{"formula": "Nb3S4", "sg": "P-3m1", "xc": "r2SCAN+rVV10", "reflectance dip wavelength [nm]": 570, "minimum reflectance of the dip [%]": 34}
{"formula": "Sc₆CS₅", "sg": "C2/m", "xc": "r²SCAN", "bare plasma frequency ω_pl [eV]": 3.87, "rms Fermi velocity ⟨v_F²⟩^(1/2) [×10⁵ m/s]": 4.80, "ρ_0 × λ [×10⁻¹⁶ Ω m²]": 16.4, "ω_p,min [eV]": 3.71, "largest intraband plasma frequency [eV]": 3.97, "ρ_0λ along the best axis [×10⁻¹⁶ Ω m²]": 15.4}